DFT results

rigid-ion Morse (force field) run on ordered Mg0.5Zn0.5O in I-42d finished: stiffness matrix element C44 = 63.28 GPa
PET-OMat-S+D3(BJ) (machine-learned potential) run on GaSb in P63mc, on the lattice of InSb finished: lowest q = 0 optical phonon frequency ν_opt (minus sign if imaginary) = 46.03 1/cm
PBEsol run on matlockite-type SrFBr in P4/nmm finished: volume per atom = 21.3 A^3/atom
PBE run on IrCu2 in P-3m1, -4.5% biaxial strain in the (0001) plane finished: lowest q = 0 optical phonon frequency ν_opt (minus sign if imaginary) = 78.66 1/cm